Ga4Sr3O9 (P-1, no. 2); r2SCAN meta-GGA; volume 15.1 Å³/atom